[HSE] monoclinic arsenic triselenide (space group P21/c, #14), Co interstitial (remark: a lower state may be missing; this method missed its lab check on levels): PL FWHM (300 K, electron capture, initial charge +2) = 0.19 eV
[HSE] rhombohedral barium titanate, Li interstitial (remark: a lower state may be missing; not converged with the cell's size; this method missed its lab check on levels): PL band width W(300 K) for hole capture by the 0 state = 0.67 eV